| compound | symmetry | system | functional | remark | energy of substitution [eV] |
|---|---|---|---|---|---|
| Cs2CdI4 | P21/m | aluminum-for-cadmium substitution (AlCd), 1 out of 4 | r²SCAN+D4 | doubtful: it includes the strain energy of another functional's geometry | 1.24 |
| V7Ge | Pm-3 | indium-for-germanium substitution (In_{Ge}), 1 out of 4 | vdW-DF2 | doubtful: it includes the strain energy of another functional's geometry | 1.83 |